Task: estimate the MACE-MPA-0 (machine-learned potential) result for SrPd2P4 [I4/mmm].
Answer: stiffness matrix element C44 16.95 GPa, Hill-averaged Poisson ratio 0.385, vL (polycrystal) 4.553 km/s, transverse sound velocity vt of the polycrystalline aggregate 1.970 km/s and ΘD (elastic) 244.0 K